DFT results

Calculations on Sn4Te4SeS (P2/m) with DFT-LDA (remark: doubtful: it includes the strain energy of another functional's geometry) yield an energy of mixing ΔE$_{mix}$ (reference states: Sn$_{2}$Te$_{2}$Se and Sn$_{2}$Te$_{2}$S, both in space group R$\bar{3}$m) of 2.266 meV/atom.